Mg2TaPd3 (P4/mmm) by TM → density of states within about 0.4 eV of the Fermi level 0.459 states/eV per atom